Computed values

LaCrF6 (Fm-3m) / PET-OMat-S (machine-learned potential) / shear modulus (Hill average) 28.87 GPa / Young's modulus (Hill average) 76.86 GPa / elastic constant C11 192.9 GPa / elastic constant C12 17.17 GPa / elastic constant C44 10.54 GPa / Poisson's ratio (Hill average) 0.331
Pd2CuIn4 (R-3m) / SevenNet-l3i5 (machine-learned potential) / shear modulus (Hill average) 9.41 GPa / Young's modulus (Hill average) 26.96 GPa / elastic constant C11 73.43 GPa / elastic constant C12 63.28 GPa / elastic constant C13 58.86 GPa / elastic constant C33 100.5 GPa
LiCuAlGaSe4 (I-4) / PET-MAD-S 1.6 (machine-learned potential) / shear modulus (Hill average) 24.25 GPa / Young's modulus (Hill average) 62.98 GPa / highest zone-centre vibration of the computed cell 381.8 cm⁻¹ / energy of mixing from LiCuAl2Se4 and LiCuGa2Se4 in the I-42m structure 0.804 meV/atom / Poisson's ratio (Hill average) 0.299 / longitudinal speed of sound in a polycrystal 4.332 km/s
Sc3Pd2Al3Ga (P-6) / SevenNet-0 (machine-learned potential) / shear modulus (Hill average) 21.33 GPa / Young's modulus (Hill average) 59.61 GPa / elastic constant C11 129.2 GPa / elastic constant C12 82.62 GPa / elastic constant C13 84.74 GPa / elastic constant C33 113.2 GPa
ordered HfTa0.5Nb0.5O4 (Cmm2) / SevenNet-l3i5 (machine-learned potential) / shear modulus (Hill average) 68.83 GPa / Young's modulus (Hill average) 186.5 GPa / Poisson's ratio (Hill average) 0.354 / longitudinal speed of sound in a polycrystal 6.037 km/s / transverse speed of sound in a polycrystal 2.866 km/s / elastic Debye temperature 413.3 K
Fe8Zn (I4/mmm) / PET-OMat-S (machine-learned potential) / shear modulus (Hill average) 60.39 GPa / Young's modulus (Hill average) 154.7 GPa / elastic constant C11 165.5 GPa / elastic constant C12 100.8 GPa / elastic constant C13 90.88 GPa / elastic constant C33 163.1 GPa
FePb2 (I4/mcm) / SevenNet-l3i5 (machine-learned potential) / shear modulus (Hill average) 10.36 GPa / Young's modulus (Hill average) 29.76 GPa / elastic constant C11 95.51 GPa / elastic constant C12 62.74 GPa / elastic constant C13 67.19 GPa / elastic constant C33 114.1 GPa
Rb2CdFCl3 (Immm) / PET-MAD-S 1.6 (machine-learned potential) / shear modulus (Hill average) 10.99 GPa / Young's modulus (Hill average) 29.07 GPa / Poisson's ratio (Hill average) 0.323 / longitudinal speed of sound in a polycrystal 3.453 km/s / transverse speed of sound in a polycrystal 1.767 km/s / elastic Debye temperature 195.1 K
Co2NiPd11Sb2 (I4/mmm) / PET-OMat-S (machine-learned potential) / shear modulus (Hill average) 46.17 GPa / Young's modulus (Hill average) 125.5 GPa / highest zone-centre vibration of the computed cell 221.7 cm⁻¹ / energy of mixing from CoNi6Sb and CoPd6Sb in the P4/mmm structure 1.742 meV/atom / Poisson's ratio (Hill average) 0.359 / longitudinal speed of sound in a polycrystal 4.409 km/s
HfZr5B3N2 (Cm) / PET-OMat-S (machine-learned potential) / shear modulus (Hill average) 103.1 GPa / Young's modulus (Hill average) 254.5 GPa / highest zone-centre vibration of the computed cell 620.3 cm⁻¹ / energy of mixing from Zr6B3N2 and Hf6B3N2 in the C2/m structure 1.051 meV/atom / Poisson's ratio (Hill average) 0.234 / longitudinal speed of sound in a polycrystal 6.455 km/s
Fe4CoNi11 (P4/mmm) / PET-OMat-S (machine-learned potential) / shear modulus (Hill average) 95.16 GPa / Young's modulus (Hill average) 238.8 GPa / elastic constant C11 234.9 GPa / elastic constant C12 130.7 GPa / elastic constant C13 121.4 GPa / elastic constant C33 243.0 GPa
Na3BrI2 (I4/mmm) / DFT (PBEsol) / shear modulus (Hill average) 9.88 GPa / Young's modulus (Hill average) 25.06 GPa / elastic constant C11 30.44 GPa / elastic constant C12 15.22 GPa / elastic constant C13 8.21 GPa